Compound, Space group, Functional, Heat of formation [eV/atom]
Y2TeS2, Pnma, HSE06, -2.0
Ca4Ta2O9, P-3c1, r2SCAN, -3.3